1. ZnSiO3 (space group R32), neutral Si vacancy, 40-atom cell, from the pure elements: LDA (remark: doubtful: it includes the strain energy of another functional's geometry) formation energy 11.45 eV
2. orthorhombic AgNO2 (silver nitrite) (space group Imm2, No. 44), neutral O vacancy (V(O)), 32-atom simulation cell, with respect to the elemental phases: SevenNet-0+D3(BJ) (machine-learned potential) formation energy 2.38 eV
3. orthorhombic MoW (space group Cmmm, No. 65): PBE formation energy 0.00 eV per atom
4. monoclinic ZnGeO3 (zinc metagermanate) (space group Cm, No. 8): PBE computed band gap 0.00 eV